Formula; Symmetry; Method; Remark; Bulk modulus [GPa]
CdGaSbSe; R3m, #160; PET-OMat-S (machine-learned potential); -; 42
BaAuAlGe2; I4mm, #107; PBEsol; -; 72
Ti2SiMoC4; P3m1; PET-OMat-S (machine-learned potential); -; 179
RuRhAl2; P4/mmm, #123; BEEF-vdW; -; 196
VWRhPt; Pmmm, #47; PBEsol; -; 298
LiSrP; P4/nmm, #129; GAM; -; 41
HfMoSe2Te2; P-6m2, #187; r2SCAN+rVV10; -; 36
LiZrIrPb; F-43m, #216; HSE06; -; 145
Fe2Ga2Ge; P-3m1, #164; PBEsol; not the ground state; 120
BaSr7Si16; Pm, #6; PBEsol; -; 38
HfSnGe2O8; Pmmm, #47; PBEsol; -; 217
ScMo2B6; P6/mmm, #191; PBEsol; -; 283
InAl3PSb3; R3m, #160; PET-MAD-S 1.6 (machine-learned potential); -; 53
K2NaIBr2; Immm; vdW-DF; -; 17
KAgPbF6; P312, #149; PBEsol; -; 21
BaAg2Si2; I4/mmm, #139; r2SCAN; -; 70
EuIrCuZn; R3m, #160; MACE-MPA-0 (machine-learned potential); -; 69
NbMoRuPt; Pmmm, #47; PBEsol; -; 281
TiTa5C6; P-3m1, #164; PBEsol; -; 329
Nb3MoRu2; P4/mmm, #123; HSE12s; -; 257
CoMn3Ni4; P4/mmm, #123; PBEsol; not the ground state; 217
dicalcium germanate (Ca2GeO4); Pbam, #55; rigid-ion Morse (force field); -; 153
Sn4GePb3; Pmm2, #25; PBEsol; -; 38
BaHfSb2O8; C2/m, #12; PBEsol; -; 38
ZrWSe2Te2; P3m1, #156; optB88-vdW; -; 32
MoV2B6; P6/mmm, #191; PBEsol; -; 309
ZrAuAl; P63mc; PBEsol; -; 130
Mg2NiAg3; R-3m, #166; HSE06; -; 80
Pd2AuIn3; P-3m1, #164; HSE06; -; 104
NbPdCu4; F-43m, #216; PET-OMat-S (machine-learned potential); -; 163
MgTi2Cu3; P4/mmm, #123; PBEsol; -; 111
ScPd4Au; F-43m, #216; SevenNet-0 (machine-learned potential); -; 142